DFT results

formula & space group & functional & remark & ω_max(Γ) [cm⁻¹] \\
\hline
Ge1 S2 Sn1 & P4/mmm & DFT (LDA) & without LO-TO splitting & 174 \\
F2 I4 Na2 Pb1 & I4/mmm & SevenNet-l3i5 (machine-learned potential) & without LO-TO splitting & 361 \\